First-principles data

Ir(CH₃C(O)CHC(CH₂)O)* → Ir* + CH₃C(O)CHC(CH₂)O* on Ir(100) by harmonic transition-state theory on r2SCAN+rVV10//rev-vdW-DF2 (remark: the same calculation in rev-vdW-DF2 missed its lab check on barriers; the barrier may be too low, as DFT didn't follow the whole path) -> log10 of the forward rate constant in s⁻¹ (200 °C) 5.0, log10 of the forward rate constant in s⁻¹ (300 °C) 6.3, log10 of the forward rate constant in s⁻¹ (400 °C) 7.3, log10 of the backward rate constant in s⁻¹ (300 °C, per site at unit coverages) 7.4
reaction SiCH3* → CH3* + Si* on Mo/Si-terminated tetragonal MoSi2(110) by harmonic transition-state theory on rev-vdW-DF2 (remark: this method missed its lab check on barriers) -> log10 of the forward rate constant in s⁻¹ (200 °C) 1.3, log10 of the forward rate constant in s⁻¹ (300 °C) 3.2, log10 of the forward rate constant in s⁻¹ (400 °C) 4.5, log10 of the backward rate constant in s⁻¹ (300 °C, per site at unit coverages) 8.1